Q: What does MACE-MPA-0 (machine-learned potential) give for FeRuPb2O6 (Fm-3m, no. 225) (remark: not the ground state)?
A: The B0 is 165 GPa.

Task: estimate the PBE+D3(BJ) result for a sheet of WSSe (R3m) (4 layers).
Answer: cleaving energy 0.69 J/m^2

Task: estimate the PET-OMat-S (machine-learned potential) result for Ga5In2P7 (R3m, no. 160).
Answer: B0 70 GPa

Task: estimate the PBE+D4 result for the (10-10) facet of wurtzite boron phosphide (8.3 Å thick film).
Answer: CBM depth below vacuum 4.47 eV

Task: estimate the optB88-vdW result for the (0001) surface of beta-Si3N4 (P63/m) (7.3 Å film) (remark: doubtful: it includes the strain energy of another functional's geometry).
Answer: surface energy per unit area 2.98 J/m^2
Experiment gives Si3N4 (phase not stated) a mean surface energy of 1.8 J/m² (clean powder).

Q: What does r²SCAN+D3(BJ) give for a (110)-oriented film of gallium nitride (approx. thickness 10 Å, In instead of the outermost Ga)?
A: The CBM depth below vacuum is 4.32 eV.

Q: What does PBE+D3(BJ) give for Al substituting for Ga in In3GaSe2S2 (P3m1) (under -3% of biaxial strain in the (0001) plane, 1 in 4)?
A: The a-axis length is 3.770 angstrom, the lattice parameter c is 16.61 angstrom, the avg. dopant–NN distance (4 neighbors) is 2.491 angstrom and the volume change per atom is 0.052 %.

Task: estimate the PBEsol result for a neutral gold antisite on the silver site in AuAgO (Cmme, no. 67) (supercell size: 24 atoms).
Answer: mean outward displacement of first-shell atoms from the defect site -0.086 angstrom and greatest distance moved by any host atom 0.232 angstrom

Q: What does r2SCAN give for the (11-20) facet of Al6ThLu (P-6m2, no. 187) (9.4 Å thick film)?
A: The average nearest-neighbor distance is 2.797 angstrom, the film thickness (nucleus to nucleus) is 9.054 angstrom and the shortest nearest-neighbor distance is 2.689 angstrom.

Q: What does PBE give for the (11-20) surface of Ga2AlAs2Sb (P3m1) (6.3 Å film)?
A: The theoretical band gap is 0.27 eV.

Task: estimate the r2SCAN result for the (11-20) facet of anti-CdCl2-type caesium oxide (4.1 Å thick film).
Answer: VBM depth below vacuum 1.95 eV

Q: What does PBE0@PBE give for the (010) facet of SnHfO4 (P2_1/m, no. 11) (5.2 Å thick film)?
A: The VBM depth below vacuum is 7.79 eV.